Computed values

With GGA-PBEsol, we obtain for the Ti(Nb) defect in a sheet of NbSe₂Br₂ (1/6 substitution) an IP of 5.14 eV. With GGA-PBE, we obtain for the (101̄0) surface plane of LaPd₂Zn (space group #194) (film 11.4 angstroms in thickness) an E_vac − E_F of 3.18 eV.